Calculated properties

TASK gives B2NP (R3m) (+3% biaxial strain in the (10-10) plane) a calculated smallest direct gap of 1.061 eV.

HSE06+D3(BJ) gives Hf2SnS2Se4 (P3m1) a frequency of the lowest Γ-point optical mode (negative values denote imaginary frequencies) of 22.48 cm⁻¹.

r2SCAN+D3(BJ) gives ordered In0.5Al0.5P0.5As0.5 (Pmm2) (+1.5% uniaxial strain along [001]) a volume of 24.0 Å³/atom.

HSE06+D3 predicts that alpha-tetrafluoromethane (at 2 GPa) has a calculated smallest direct gap of 12.36 eV.

r2SCAN gives HfMo2O (Cmmm) a volume of 14.5 Å³/atom.

r2SCAN predicts that ordered Sr0.5Ca0.5GeSe2 (P2/m) (+1.2% biaxial strain in the (001) plane) has a longest Ca–neighbour distance in the first coordination sphere of 3.002 angstrom and a (001) out-of-plane strain of -1.034 %.

HISS gives Au3Pd (Fmmm) a volume of 16.8 Å³/atom.

optB88-vdW predicts that half-Heusler NbIrGe has a frequency of the lowest Γ-point optical mode (negative values denote imaginary frequencies) of 206.7 cm⁻¹.

MS2 gives BaPtSe6 (P-1) a calculated E_gap of 1.11 eV.

r2SCAN gives B20 cobalt monosilicide (+1.2% uniaxial strain along [110]) a volume of 10.6 Å³/atom.

r2SCAN gives CsLaSe2 (P-3m1) (on the lattice of CsYSe2) an average nearest-neighbor distance ⟨dNN⟩ of 3.114 angstrom and a mean bond length between the La site and its 6 nearest neighbours of 2.972 angstrom.

HSE06 predicts that Ca2MoO5 (C2) (at 9 GPa) has a volume of 13.7 Å³/atom.

r2SCAN gives LiAgF2 (R-3m) a volume of 11.8 Å³/atom.

MACE-MPA-0+D3(BJ) (machine-learned potential) gives ordered KAl0.5In0.5O2 (P2/m) a volume of 13.0 Å³/atom.

PBEsol predicts that BeAg2SnTe4 (I-42m) has a formation energy from the elements of -0.11 eV/atom.

MACE-MPA-0 (machine-learned potential) gives cubic indium(III) phosphide (F-43m) (+5.4% shear strain between [001] and [110]) a frequency of the lowest Γ-point optical mode (negative values denote imaginary frequencies) of 275.6 cm⁻¹.